Task: estimate the r²SCAN+rVV10 result for C12H14O4S3 [P-1].
Answer: conduction-band density-of-states effective mass 6.0 m_0, effective density of states for electrons at T = 300 K 3.7e+20 cm⁻³, gap to the next-higher conduction band 0.23 eV, hole eff. mass 9.5 m_0, density-of-states mass md* for holes 9.4 m_0 and effective density of states for holes at T = 300 K 7.3e+20 cm⁻³

Q: What does r2SCAN meta-GGA give for CoNi4Ga5 [P4/mmm] (remark: metallic, and in good metals electrons carry most of the heat)?
A: The bulk/shear modulus ratio is 2.93, the longitudinal acoustic velocity is 5.37 km/s, the transverse sound velocity is 2.60 km/s, the average sound velocity is 2.92 km/s, the Debye temperature is 381 K and the minimum phonon thermal conductivity is 1.1 W/mK.

Task: estimate the r²SCAN+rVV10 result for monoclinic potassium samarium dysprosium sulfide K₃Sm₂DyS₆ [C2/m, #12].
Answer: minimum Dy–S interatomic distance 2.76 Å, minimum Sm–S interatomic distance 2.81 Å and minimum K–S interatomic distance 3.16 Å

Task: estimate the r2SCAN meta-GGA result for orthorhombic lithium neptunium oxide Li₂NpO₄ [Imma, #74].
Answer: volume 12 Å3/atom

Task: estimate the r2SCAN meta-GGA result for orthorhombic Sc-Zr-Sn compound ScZr₂Sn [Cmcm, #63].
Answer: ρ × λ (worst axis) 149 ×10⁻¹⁶ Ω m²

Q: What does r²SCAN+rVV10 give for rhombohedral Ti₂PTe₂ [R3̄m, #166]?
A: The volume is 22 Å3/atom.

Q: What does r2SCAN meta-GGA give for cubic Ca-Au compound Ca₄Au [Pm3̄m, #221]?
A: The bare Drude plasma energy is 3.33 eV, the lowest bulk plasmon energy is 4.11 eV, the width Δ(ħω) of the transparency band above the plasmon is 0.00 eV, the Q_LSP (−ε′/ε″) at 633 nm is 1.3, the αs (opaque sample) is 34 % and the daylight transmittance of a 10 nm film is 54 %.

Task: estimate the HSE06 hybrid DFT result for triclinic silver cobalt fluoride AgCo₂F₁₂ [P1̄, #2].
Answer: computed bandgap 1.8 eV

Q: What does r2SCAN meta-GGA give for rhombohedral Ba-Sr-Ca-Au compound BaSrCa₂Au₄ [R3̄m, #166]?
A: The N(EF) with SOC is 0.50 per eV per atom.

Q: What does r²SCAN+rVV10 give for Sb-121 Moessbauer spectrometry of orthorhombic Fr₂SiSb₂ [Ibam, #72]?
A: The δ(Sb) relative to InSb is 0.07 mm/s, the Sb Mössbauer quadrupole coupling constant e²qQ is 13.78 mm/s, the Vzz(Sb) is -31.4 ×10²¹ V/m² and the electric field gradient asymmetry η at the antimony nucleus is 0.84.

Q: What does r2SCAN meta-GGA give for orthorhombic Sc-Pt-Al compound ScPtAl [Pnma, #62]?
A: The average Bader charge of Sc is 1.63 e, the average Bader charge of Pt is -3.34 e and the average Bader charge of Al is 1.71 e.

Q: What does r2SCAN meta-GGA give for rhombohedral sodium cerium sulfide Na₅Ce₃S₈ [R3̄m, #166]?
A: The computed bandgap is 0.0 eV.